DFT results

We ran PBEsol ΔSCF on r2SCAN+rVV10 geometries on a C atom (in C12H15HfO; bonded to 3 C and Hf; one of 2 alike) of the adsorbed product of the step O-Hf(MeCp)2(OMe)* + H2O → O-Hf(MeCp)2(OH)* + MeOH (earlier: Hf(MeCp)2Me(OMe) binds at O-H and loses Me as CH4) on α-cristobalite SiO2(101) with 4.9 Q³ silanols/nm² (coverage 0.61 per nm²) (remark: its lab check passed, but had no case like this; the product may have lower forms) and found that its C 1s binding energy (referenced to the vacuum level of the adsorbate-free surface, calibrated to one measured line) is 290.58 eV.
We ran RPBE ΔSCF on r2SCAN+rVV10 geometries on a C atom (in C2H5; bonded to 3 H and C) of reacted EtI (split into C2H5 (on Ru) and I (on Ru)) on bare Ru(0001) (coverage 0.99 per nm²) (remark: its lab check passed, but had no case like this; other products may be lower) and found that its C 1s core-level binding energy relative to EF (calibrated against one experimental peak) is 284.38 eV.